Computed values

DFT-r2SCAN run on Ca/Ti co-doped rocksalt Al0.67Sc0.33N with 2.08% Ca and 2.08% Ti on the cation sites, no applied stress, one SQS realization with cell contents Al30Sc16TiCaN48 (remark: the same calculation in HSE06 missed its lab check) finished: calculated band-gap energy (counting any defect levels) = 1.29 eV
DFT-HSE06 run on polar orthorhombic (Pca21) Hf0.5Zr0.5O2 with Ga on 3.12% of the cation sites and P on 3.12% of the cation sites, stress-free, one quasi-random Hf15Zr15GaPO64 cell (remark: not checked against measurements) finished: calculated band-gap energy (counting any defect levels) = 5.59 eV
HSE06 on r2SCAN+rVV10 geometries run on polar orthorhombic (Pca21) HfO2 with Sc on 6.25% of the cation sites and compensating vacancies on 1.56% of the O sites, Hf30Sc2O63 SQS supercell, one configuration, matched to the polar phase's (111) plane at +2% biaxial strain, own lowest-energy orientation (remark: not checked against measurements) finished: calculated band-gap energy (counting any defect levels) = 5.14 eV
HSE06 on r2SCAN+rVV10 geometries run on SnSSe (Se-Sn-S from the bottom) on HfSe2 bilayer with the HfSe2 layer on AbC and the SnSSe layer on BcA sites, stacking notation starts at the bottom, capitals mark anions, common in-plane lattice imposed on the layers (remark: not checked against measurements) finished: calculated band-gap energy = 1.12 eV